First-principles data

We ran TPSS on monoclinic Sc3Pd2Al2Ga2 (Pm) and found that its density of states within about 0.4 eV of the Fermi level is 0.576 states/eV per atom.